crystal & symmetry & theory & cell volume per atom [Å^3/atom] \\
\hline
Ru$_{5}$Ni$_{3}$ & #65 & PBEsol & 12.3 \\
MnBeSeTe & #156 & PBEsol & 22.7 \\